Calculated properties

2H-WS$_2$, $\mathrm{Rh_{W}}$ center, with the pure elements as reservoirs
functional: hybrid DFT (HSE06)
remark: a hybrid suits this metal reservoir poorly; not checked against measurements
energy of defect formation with the Fermi level at the gap centre: 3.59 eV
equilibrium charge state for a mid-gap Fermi level: -1 e
defect formation energy at the valence band maximum (q = +1): 3.65 eV
defect formation energy at the valence band maximum (q = 0): 3.68 eV
defect formation energy at the valence band maximum (q = -1): 4.38 eV

sphalerite ZnTe, $\mathrm{Sb_{Te}}$ center, with the pure elements as reservoirs
functional: r2SCAN+rVV10 with HSE06 band edges
remark: not checked against measurements
energy of defect formation with the Fermi level at the gap centre: 1.10 eV
equilibrium charge state for a mid-gap Fermi level: -1 e

zinc-blende AlSb, $\mathrm{Ru_{i}}$ center, with the pure elements as reservoirs
functional: hybrid DFT (HSE06)
remark: a lower state may be missing; a hybrid suits this metal reservoir poorly; not checked against measurements
energy of defect formation with the Fermi level at the gap centre: 1.40 eV
equilibrium charge state for a mid-gap Fermi level: 0.00 e
defect formation energy at the valence band maximum (q = +1): 1.14 eV
defect formation energy at the valence band maximum (q = 0): 1.40 eV
defect formation energy at the valence band maximum (q = -2): 4.46 eV

ferroelectric LiNbO3 (R3c), F on O's site, with the pure elements as reservoirs
functional: hybrid DFT (HSE06)
remark: not checked against measurements
energy of defect formation with the Fermi level at the gap centre: -1.81 eV
equilibrium charge state for a mid-gap Fermi level: 1 e
defect formation energy at the valence band maximum (q = +1): -4.42 eV
defect formation energy at the valence band maximum (q = 0): 0.10 eV

ZnInGaO$_4$ (R3m), $\mathrm{Ge_{Zn}}$ center, with the pure elements as reservoirs
functional: rev-vdW-DF2 with HSE06 band edges
remark: not checked against measurements
energy of defect formation with the Fermi level at the gap centre: -1.92 eV
equilibrium charge state for a mid-gap Fermi level: 2 e

Si$_2$ON$_2$ (Cmc2$_1$), $\mathrm{P_{N}}$ center, with the pure elements as reservoirs
functional: rev-vdW-DF2 with HSE06 band edges
remark: not converged with the cell's size; not checked against measurements
energy of defect formation with the Fermi level at the gap centre: 3.88 eV
equilibrium charge state for a mid-gap Fermi level: 0.00 e

ferroelectric LiTaO3 (R3c), Sb on Li's site, with the pure elements as reservoirs
functional: r2SCAN with HSE06 band edges
remark: an unsure finite-size correction; not checked against measurements
energy of defect formation with the Fermi level at the gap centre: 2.20 eV
equilibrium charge state for a mid-gap Fermi level: 4 e

monoclinic HfO$_2$, $\mathrm{As_{O}}$ center, on the 4e site with 3 Hf + 1 O neighbours at a mean 2.19 Å, with the pure elements as reservoirs
functional: rev-vdW-DF2 with HSE06 band edges
remark: not checked against measurements
energy of defect formation with the Fermi level at the gap centre: 8.37 eV
equilibrium charge state for a mid-gap Fermi level: 1 e

GeSi$_3$ (P$\bar{4}$m2), $\mathrm{Re_{Ge}}$ center, an ordered alloy, with the pure elements as reservoirs
functional: r2SCAN with HSE06 band edges
remark: not checked against measurements
energy of defect formation with the Fermi level at the gap centre: 2.61 eV
equilibrium charge state for a mid-gap Fermi level: -1 e

orthorhombic GeSe, $\mathrm{S_{Se}}$ center, with the pure elements as reservoirs
functional: rev-vdW-DF2 with HSE06 band edges
remark: not checked against measurements
energy of defect formation with the Fermi level at the gap centre: -0.13 eV
equilibrium charge state for a mid-gap Fermi level: 0.00 e

tetragonal BaTiO3 (P4mm), C on Ba's site, with the pure elements as reservoirs
functional: rev-vdW-DF2 with HSE06 band edges
remark: the perfect host is probably unstable at 0 K; not checked against measurements
energy of defect formation with the Fermi level at the gap centre: 5.99 eV
equilibrium charge state for a mid-gap Fermi level: 2 e

YAl3N4 (Cm), interstitial H, an ordered alloy, with the pure elements as reservoirs
functional: hybrid DFT (HSE06)
remark: a lower state may be missing; not checked against measurements
energy of defect formation with the Fermi level at the gap centre: -0.67 eV
equilibrium charge state for a mid-gap Fermi level: 1 e
defect formation energy at the valence band maximum (q = +1): -2.54 eV
defect formation energy at the valence band maximum (q = -1): 3.48 eV

α-As$_2$Se$_3$, $\mathrm{F_{i}}$ center, with the pure elements as reservoirs
functional: rev-vdW-DF2 with HSE06 band edges
remark: a lower state may be missing; not checked against measurements
energy of defect formation with the Fermi level at the gap centre: -2.02 eV
equilibrium charge state for a mid-gap Fermi level: -1 e

wurtzite ZnO (P6$_3$mc), $\mathrm{In_{Zn}}$ center, with the pure elements as reservoirs
functional: hybrid DFT (HSE06)
remark: not checked against measurements
energy of defect formation with the Fermi level at the gap centre: -0.30 eV
equilibrium charge state for a mid-gap Fermi level: 1 e
defect formation energy at the valence band maximum (q = +1): -1.57 eV

2H-MoSe$_2$, $\mathrm{W_{Mo}}$ center, with the pure elements as reservoirs
functional: r2SCAN+rVV10 with HSE06 band edges
remark: not checked against measurements
energy of defect formation with the Fermi level at the gap centre: 0.41 eV
equilibrium charge state for a mid-gap Fermi level: 0.00 e

ZrO2 (P42/nmc), interstitial Ar, with the pure elements as reservoirs
functional: hybrid DFT (HSE06)
remark: a lower state may be missing; not checked against measurements
energy of defect formation with the Fermi level at the gap centre: 7.47 eV
equilibrium charge state for a mid-gap Fermi level: 0.00 e
defect formation energy at the valence band maximum (q = +4): -0.35 eV
defect formation energy at the valence band maximum (q = +2): 2.90 eV
defect formation energy at the valence band maximum (q = 0): 7.47 eV
defect formation energy at the valence band maximum (q = -1): 12.85 eV

ceria (CeO2) (Fm-3m), interstitial H, with the pure elements as reservoirs
functional: r2SCAN with HSE06 band edges
remark: not checked against measurements
energy of defect formation with the Fermi level at the gap centre: -0.15 eV
equilibrium charge state for a mid-gap Fermi level: 1 e

zinc-blende ZnSe, $\mathrm{H_{i}}$ center, with the pure elements as reservoirs
functional: hybrid DFT (HSE06)
remark: not checked against measurements
energy of defect formation with the Fermi level at the gap centre: 1.32 eV
equilibrium charge state for a mid-gap Fermi level: 1 e
defect formation energy at the valence band maximum (q = +1): 0.11 eV
defect formation energy at the valence band maximum (q = -1): 3.55 eV

Y$_3$Al$_5$O$_{12}$ garnet, $\mathrm{Si_{Y}}$ center, with the pure elements as reservoirs
functional: hybrid DFT (HSE06)
remark: a hybrid suits this metal reservoir poorly; not checked against measurements
energy of defect formation with the Fermi level at the gap centre: 5.86 eV
equilibrium charge state for a mid-gap Fermi level: 1 e
defect formation energy at the valence band maximum (q = +1): 2.71 eV
defect formation energy at the valence band maximum (q = -1): 12.01 eV

rhombohedral Sb$_2$Te$_3$ (R$\bar{3}$m), $\mathrm{N_{i}}$ center, with the pure elements as reservoirs
functional: r2SCAN+rVV10 with HSE06 band edges
remark: an unsure finite-size correction; a lower state may be missing; not checked against measurements
energy of defect formation with the Fermi level at the gap centre: 2.10 eV
equilibrium charge state for a mid-gap Fermi level: -1 e

rhombohedral YOF (R-3m), S on O's site, in the growth that favours it most, with chemical potentials relative to the elements of -4.06 eV for S and -6.29 eV for O
functional: r2SCAN with HSE06 band edges
remark: not checked against measurements
energy of defect formation with the Fermi level at the gap centre: 2.48 eV

zinc-blende BP (F-43m), N on P's site, with the pure elements as reservoirs
functional: rev-vdW-DF2 with HSE06 band edges
remark: not checked against measurements
energy of defect formation with the Fermi level at the gap centre: 1.04 eV
equilibrium charge state for a mid-gap Fermi level: 0.00 e

2H-MoS$_2$ (P6$_3$/mmc), $\mathrm{Ti_{Mo}}$ center, with the pure elements as reservoirs
functional: rev-vdW-DF2 with HSE06 band edges
remark: not checked against measurements
energy of defect formation with the Fermi level at the gap centre: -0.83 eV
equilibrium charge state for a mid-gap Fermi level: -1 e

4H-SiC (P6$_3$mc), $\mathrm{Se_{C}}$ center, on the 2b site with 4 Si neighbours at a mean 1.88 Å, with the pure elements as reservoirs
functional: hybrid DFT (HSE06)
remark: not checked against measurements
energy of defect formation with the Fermi level at the gap centre: 3.40 eV
equilibrium charge state for a mid-gap Fermi level: 2 e
defect formation energy at the valence band maximum (q = +2): 0.26 eV